Calculated properties

K₂AuPuO₆ (I4/mmm, No. 139) by r²SCAN -> CBM effective mass 4.30 mₑ
Y₂Be₂FeSi₂O₁₀ (P2₁/c, No. 14) by r2SCAN+U -> CBM effective mass 20.00 mₑ
SrYb(OH)2Br2 (P3m1) by r²SCAN -> CBM effective mass 0.40 mₑ
Cs₃Ce₃PaSe₈ (R3̄m, No. 166) by r2SCAN+rVV10 -> CBM effective mass 36.00 mₑ
TiMoF₆ (C2/m, No. 12) by r2SCAN+U -> CBM effective mass 7.40 mₑ
LiTbTe₂ (P3̄m1, No. 164) by r2SCAN+rVV10 -> CBM effective mass 0.49 mₑ
KYCuBr₅ (C2/c, No. 15) by r2SCAN+rVV10 -> CBM effective mass 1.00 mₑ
PrAcS₃ (Pnma, No. 62) by r2SCAN+rVV10 -> CBM effective mass 0.45 mₑ